Simulation summary

ωB97M-V with measured sublimation enthalpies and rev-vdW-DF2's formation energy of the solid gives the reaction 3 Ir(acac)(CO)2(g) + 5/2 Si2H6(g) → Ir3Si5(s) + 3 CH3C(O)CHCCH2(g) + 3/2 CO2(g) + 9/2 CO(g) + 15/2 H2(g) + 3/2 H2O(g) (acac: acetylacetonate) (remark: this method missed its lab check) a ΔHr at 298 K of -0.07 eV.